DFT results

crystal	case	method	remark	result
2H-WSe2	O-on-Se substitution paired with a H interstitial defect, 2H polytype, at the measured lattice, charge -1, atom: W with 1 O at 2.21 Å and 5 Se at 2.52 to 2.57 Å, 2.2 Å from the defect	PBEsol ΔSCF on r2SCAN geometries	such values missed their lab check, which had only other elements	W 4f BE shift vs. pristine crystal -0.32 eV
amorphous HfO2 film on a monolayer of WSe2	W atom (bonded to 5 Se at 2.49 to 2.53 Å and 2 W at 3.09 to 3.11 Å; 2.5 Å from the defect's centre; 3.1 Å into the monolayer WSe2 from the interface) at a Se vacancy (charge 0; 1.6 Å into the monolayer WSe2 from the interface) in a stack	r2SCAN ΔSCF on HSE06+D3(BJ) geometries	atoms' shifts narrowly missed their lab check; one small model of the interface	W 4f CLS vs. the same atom with the defect absent -0.01 eV